Simulation summary

| compound | space group | theory | V/N [Å^3/atom] |
|---|---|---|---|
| Ta4N3 | I4/mmm | HSE06 | 12 |
| tetragonal InHf4N4 | I4/m, tetragonal | HSE06 | 14 |
| FrPtH | Cmcm | PBEsol | 26 |
| cubic Mg2Sc6N | Fm-3m, cubic | PBEsol | 21 |